{"formula": "α-cristobalite SiO2(101) surface with 4.9 single silanols/nm²", "case": "etch step (*O)SiF2(CH3) + HCl(g) → *OH + SiClF2(CH3)(g) (HCl breaking the last Si-O back bond), periodic slab with a lateral area of 1.63 nm²", "xc": "r2SCAN+rVV10", "remark": "this method missed its lab check on barriers", "activation energy from the adsorbed state [eV]": 1.21, "energy of the transition state with respect to the infinitely separated reactants [eV]": 0.85, "reverse barrier height measured from the adsorbed product state [eV]": 0.76, "overall activation energy (maximum energy rise from any state to any later state, desorption included) [eV]": 1.21}
{"formula": "bare β-Si3N4(0001)", "case": "etch step ClF3(g) → ClF (on 1 Si) + 2 F (each on 1 Si) (ClF3 breaking its Cl-F bond), 1.50 nm² cell", "xc": "r2SCAN+rVV10", "remark": "not checked against measurements; no saddle was found; the surface is metastable, as it has a lower form", "kinetic barrier from the starting point of the reaction pathway [eV]": 0.00}
{"formula": "otherwise clean Ge(001)-2×1", "case": "reaction F* + H* → HF(g) (recombinative desorption) at the two atoms of one dimer (Ge-F and Ge-H), 2.56 nm² cell", "xc": "r2SCAN+rVV10", "remark": "this method missed its lab check on barriers", "forward reaction barrier, E_a,fwd [eV]": 1.69, "activation energy of the reverse reaction starting from the adsorbed products [eV]": 0.34}
{"formula": "otherwise H-terminated Si(001)-(2×1)", "case": "reaction GeCl4(g) → GeCl3* + Cl* (dissociative adsorption) at neighbouring atoms of two dimers in one row (bare Si and bare Si), 2.36 nm² slab cell", "xc": "RPBE//r2SCAN+rVV10", "remark": "r2SCAN+rVV10 missed its lab check on barriers; a lower path may exist", "activation energy from the adsorbed state [eV]": 0.43, "E_TS − E(separated reactants) [eV]": 0.65, "reverse reaction barrier [eV]": 3.08, "overall barrier height, largest energy difference between any state and a later, higher one [eV]": 0.65}
{"formula": "clean (110) surface of Nb", "case": "reaction TiCl4 → TiCl3* + Cl* (dissociative adsorption), 1.23 nm² slab cell", "xc": "r2SCAN+rVV10", "remark": "this method missed its lab check on barriers; no saddle was found; the barrier from the intact adsorbed state is unknown", "reaction barrier referenced to the starting point of the path [eV]": 0.00}